- TaP [P-6m2], (11-20) surface, 16.4 Å film: RPBE N(E) within ~0.2 eV of E_F 0.353 states/eV per atom
- TiFe [Pm-3m], neutral Fe vacancy, 32-atom cell: PBE mean radial shift ⟨Δr⟩ of the defect's first neighbours (negative if inward) -0.058 Å, largest displacement of a host atom 0.058 Å
- Li₂AuGe [F4̄3m, cubic], Pd_Au defect, substituted fraction x = 1/8: r2SCAN (remark: doubtful: the k-mesh, or the interpolation on it, may be too coarse) N(E) within ~0.4 eV of E_F 0.251 states/eV per atom
- VGe₃ [Pm3̄n, cubic]: PBE N(E) within ~0.4 eV of E_F 0.586 states/eV per atom, spin polarization near E_F -16.87 %, maximum atom-resolved spin moment 1.655 μB
- ZrN (zirconium mononitride) [P6₃/mmc, hexagonal], neutral Hᵢ defect, Zr-rich chemical potentials, 36 atoms per supercell, biaxial ε_∥ = +0.8% in (0001): LDA (remark: doubtful: it includes the strain energy of another functional's geometry) ΔE_f 0.22 eV
- Na2MgSeS [I212121]: PBEsol orientationally averaged electronic relative permittivity ε_r,∞ 3.736, long-wavelength refractive index n_∞ averaged over polarisation directions 1.933
- ordered In₀.₃₇₅Al₀.₆₂₅Sb [Pm, monoclinic], neutral V_In defect (site 3 of 3), 32-atom supercell, referenced to the pure elements: BLYP (remark: doubtful: it includes the strain energy of another functional's geometry) ΔE_f 0.99 eV
- Fe2Ni [P-3m1], (10-10) surface, 3.5 Å film: PBE net magnetic moment μ 2.22 Bohr magnetons per atom
- Al2Ga3As5 [Cm], Ge substituting for Al (site 2 of 2), 1 in 6: r2SCAN (remark: doubtful: it includes the strain energy of another functional's geometry) ΔE_sub 2.03 eV
- Li₃AgPCl(112̄0) slab [R3m, rhombohedral], 3.5 Å thick film: PBEsol γ_surf 0.49 J m⁻²
- InGaScAlO₆ [Cm, monoclinic]: PBEsol (remark: doubtful: it includes the strain energy of another functional's geometry) mixing energy relative to InGaAl₂O₆ and InGaSc₂O₆ in the Cm structure 70.38 meV per atom
- Bi₂Sb₂SeTe₅ [Pm, monoclinic]: r2SCAN+D3(BJ) formation enthalpy -0.22 eV atom⁻¹